Computed values

Calculations on the recoil ejection of Mg from the surface of initially bare MgO(100), with O replaced by 2 F at 5.7 per nm² (kick along the outward normal to Mg, 1 Mg-O and 4 Mg-F bonds to the surface, 0.16 Å below the highest atom, 1.41 nm² cell at 0 K, one trajectory at 13.44 eV recoil) with r²SCAN molecular dynamics yield a normal kinetic energy of the Mg atom at 53.37 fs of 1.87 eV, a normal kinetic energy of the Mg atom at 68.48 fs of 1.32 eV and a normal kinetic energy of the Mg atom at 82.92 fs of 1.08 eV.